Computed values

crystal	system	theory	remark	ionization potential [eV]
As	2D sheet, uniaxial strain of +2% in the sheet plane, transverse to the shortest primitive vector	DFT (LDA)	-	4.20
ordered GaTeCl0.5I0.5	2D sheet, +3% equibiaxial in-plane strain	rSCAN	doubtful	6.57
V2MoO8	2D sheet, uniaxial ε = -0.5% along the shortest lattice translation	DFT-PBEsol	doubtful	8.25
ScTeCl	2D sheet	PW91	-	6.99